Formula	Symmetry	Case	Functional	Result
Y3ScGa4O12	Pm	-	HSE	mass density 6.064 g cm⁻³; mean nearest-neighbor separation 2.015 Å; cell length a 5.190 Å; b lattice parameter 7.530 Å; c-axis lattice parameter 5.483 Å; interaxial angle β in the conventional cell 90.19 deg
Rh8Al5Ga3	R3	-	r²SCAN	mass density 8.761 g cm⁻³; mean nearest-neighbor separation 2.509 Å; cell length a 6.794 Å; c-axis lattice parameter 16.61 Å
TiMgN2	Pnma, no. 62	-	r²SCAN	mass density 3.636 g cm⁻³; mean nearest-neighbor separation 1.976 Å; cell length a 6.074 Å; b lattice parameter 4.255 Å; c-axis lattice parameter 7.081 Å; average distance from the Mg site to its 4 nearest neighbors 2.121 Å
SnIrTe	P21/c, no. 14	-	r²SCAN	mass density 10.64 g cm⁻³; mean nearest-neighbor separation 2.635 Å; cell length a 6.694 Å; b lattice parameter 6.636 Å; c-axis lattice parameter 6.824 Å; interaxial angle β in the conventional cell 115.5 deg
FeGa2Ag3SeS5	P1, no. 1	-	r²SCAN	mass density 4.794 g cm⁻³; mean nearest-neighbor separation 2.355 Å; cell length a 5.754 Å; b lattice parameter 5.757 Å; c-axis lattice parameter 16.36 Å; average distance from the Fe site to its 4 nearest neighbors 2.308 Å
Mn2Cd2SeTe3	P3m1, no. 156	-	r²SCAN	mass density 5.168 g cm⁻³; mean nearest-neighbor separation 2.722 Å; cell length a 4.493 Å; c-axis lattice parameter 14.63 Å; average distance from the Mn site to its 4 nearest neighbors 2.714 Å
Hg3Be5S7Se	P3m1	-	HSE	mass density 5.321 g cm⁻³; mean nearest-neighbor separation 2.200 Å; cell length a 3.685 Å; c-axis lattice parameter 25.21 Å; average distance from the Be site to its 4 nearest neighbors 2.197 Å
IrCo2Ni2Al5	R3m	-	GGA-PBEsol	mass density 7.792 g cm⁻³; mean nearest-neighbor separation 2.457 Å; cell length a 4.077 Å; c-axis lattice parameter 24.97 Å; average distance from the Ir site to its 8 nearest neighbors 2.528 Å
NiRu2Co	P4/mmm, no. 123	-	GGA-PBEsol	mass density 11.20 g cm⁻³; mean nearest-neighbor separation 2.545 Å; cell length a 2.560 Å; c-axis lattice parameter 7.231 Å; average distance from the Ni site to its 12 nearest neighbors 2.572 Å
Cu4RuAl5	P4/mmm	-	GGA-PBEsol	mass density 6.270 g cm⁻³; mean nearest-neighbor separation 2.548 Å; cell length a 3.023 Å; c-axis lattice parameter 14.21 Å; average distance from the Ru site to its 8 nearest neighbors 2.541 Å
SrPbMo2O8	I-4	-	HSE	mass density 5.679 g cm⁻³; mean nearest-neighbor separation 1.906 Å; cell length a 5.449 Å; c-axis lattice parameter 12.11 Å; average distance from the Sr site to its 8 nearest neighbors 2.624 Å
MoSeTe	C2/m, no. 12	-	rVV10	mass density 6.917 g cm⁻³; mean nearest-neighbor separation 2.654 Å; cell length a 15.04 Å; b lattice parameter 3.444 Å; c-axis lattice parameter 5.960 Å; interaxial angle β in the conventional cell 109.7 deg
Zr7HfC4P	R3m, no. 160	-	r²SCAN	mass density 6.640 g cm⁻³; mean nearest-neighbor separation 2.314 Å; cell length a 6.731 Å; c-axis lattice parameter 17.13 Å; average distance from the P site to its 6 nearest neighbors 2.535 Å
InHf2Ge	P4/mmm, no. 123	-	GGA-PBEsol	mass density 11.73 g cm⁻³; mean nearest-neighbor separation 2.907 Å; cell length a 3.066 Å; c-axis lattice parameter 8.202 Å; average distance from the Hf site to its 12 nearest neighbors 3.013 Å
CsCl-type InRh	Pm-3m, no. 221	(001) biaxial strain, ε = -1.5%	r²SCAN	mass density 10.91 g cm⁻³; mean nearest-neighbor separation 2.783 Å; min. Rh–1NN distance 2.783 Å; longest Rh–neighbour distance in the first coordination sphere 2.783 Å; strain component in the direction normal to (001) 3.278 %
Mo7Mn	P4/mmm, no. 123	-	r²SCAN	mass density 9.767 g cm⁻³; mean nearest-neighbor separation 2.714 Å; cell length a 4.442 Å; c-axis lattice parameter 6.259 Å; average distance from the Mn site to its 8 nearest neighbors 2.724 Å